Simulation summary

We ran anisotropic Eliashberg theory in PBEsol on Al$_2$AgLa (R$\bar{3}$m) and found that its anisotropic Eliashberg T$_c$ is 1.8 K. When LaMg3 (Fm-3m) is calculated with anisotropic Eliashberg theory in PBEsol, the anisotropic Eliashberg T$_c$ is 0.0 K.